First-principles data

compound	space group	system	method	remark	result
the gas-phase dissociative electron attachment e⁻ + RuHF2 → RuF2⁻ + H	-	-	CCSD(T)//ωB97X-D3(BJ)	not checked against measurements	thermodynamic energy threshold E_thr at 0 K 0.30 eV
zinc-blende InAs	#216	substitutional Nb impurity at the In site	DD-RSH-CAM	this method missed its lab check on levels	0–0 transition energy for hole capture starting from charge state 0 0.33 eV; Franck-Condon shift dFC for capture of a hole by a center of charge 0 0.12 eV; mean phonon energy ħω for hole capture at q = 0 24 meV; lower limit of the Huang-Rhys parameter for hole capture at q = 0 5.1; ΔEb (classical, nonradiative hole capture, q = 0) 0.08 eV; emission peak energy for radiative hole capture in charge state 0 0.20 eV